a collision-limit estimate on PBE0-D3(BJ) predicts that the gas-phase reaction [Cu(iPr-amd)]2 → 2 Cu(iPr-amd) (iPr-amd: N,N'-diisopropylacetamidinato) (remark: not checked against measurements; the functionals disagree widely) has a log10 of the upper limit to the high-pressure-limit rate constant (s⁻¹) at 200 °C of -22.9, a log10 of the upper limit to the high-pressure-limit rate constant (s⁻¹) at 300 °C of -15.1 and a log10 of the upper limit to the high-pressure-limit rate constant (s⁻¹) at 400 °C of -9.6. a collision-limit estimate on CCSD(T)//PBE0-D3(BJ) gives the gas-phase reaction SbCl3(py) → SbCl3 + pyridine (py: pyridine) (remark: not checked against measurements) a log10 of the upper limit to the high-pressure-limit rate constant (s⁻¹) at 200 °C of 12.6. a collision-limit estimate on ωB97M(2)//PBE0-D3(BJ) predicts that the gas-phase reaction SeMe(NHMe) → SeMe + NHMe (remark: not checked against measurements) has a log10 of the upper limit to the high-pressure-limit rate constant (s⁻¹) at 200 °C of -6.7, a log10 of the upper limit to the high-pressure-limit rate constant (s⁻¹) at 300 °C of -2.3 and a log10 of the upper limit to the high-pressure-limit rate constant (s⁻¹) at 400 °C of 0.7. a collision-limit estimate on PBE0-D3(BJ) predicts that the gas-phase reaction [Ba(OEt)2]2 → 2 Ba(OEt)2 (remark: not checked against measurements) has a log10 of the upper limit to the high-pressure-limit rate constant (s⁻¹) at 200 °C of -1.1, a log10 of the upper limit to the high-pressure-limit rate constant (s⁻¹) at 300 °C of 2.7 and a log10 of the upper limit to the high-pressure-limit rate constant (s⁻¹) at 400 °C of 5.3. a collision-limit estimate on ωB97M-V//PBE0-D3(BJ) predicts that the gas-phase reaction IrCl4 → IrCl3 + Cl (remark: not checked against measurements; a ground state's spin is unsure) has a log10 of the upper limit to the high-pressure-limit rate constant (s⁻¹) at 200 °C of -6.3, a log10 of the upper limit to the high-pressure-limit rate constant (s⁻¹) at 300 °C of -2.2 and a log10 of the upper limit to the high-pressure-limit rate constant (s⁻¹) at 400 °C of 0.6. a collision-limit estimate on ωB97M-V//PBE0-D3(BJ) gives the gas-phase reaction Ti(hmds)(OMe)3 → Ti(OMe)3 + hmds (hmds: bis(trimethylsilyl)amido) (remark: not checked against measurements; unsure, as CCSD(T) disagrees) a log10 of the upper limit to the high-pressure-limit rate constant (s⁻¹) at 200 °C of -16.8, a log10 of the upper limit to the high-pressure-limit rate constant (s⁻¹) at 300 °C of -9.8 and a log10 of the upper limit to the high-pressure-limit rate constant (s⁻¹) at 400 °C of -5.0. a collision-limit estimate on PBE0-D3(BJ) predicts that the gas-phase reaction Zn(iPr-amd)2 → Zn(iPr-amd) + iPr-amd (iPr-amd: N,N'-diisopropylacetamidinato) (remark: not checked against measurements) has a log10 of the upper limit to the high-pressure-limit rate constant (s⁻¹) at 200 °C of -18.9, a log10 of the upper limit to the high-pressure-limit rate constant (s⁻¹) at 300 °C of -11.8 and a log10 of the upper limit to the high-pressure-limit rate constant (s⁻¹) at 400 °C of -6.8. a collision-limit estimate on r2SCAN-D4//PBE0-D3(BJ) predicts that the gas-phase reaction La(NCO)3 → La(NCO)2 + NCO (remark: not checked against measurements) has a log10 of the upper limit to the high-pressure-limit rate constant (s⁻¹) at 200 °C of -36.0, a log10 of the upper limit to the high-pressure-limit rate constant (s⁻¹) at 300 °C of -26.5 and a log10 of the upper limit to the high-pressure-limit rate constant (s⁻¹) at 400 °C of -19.8.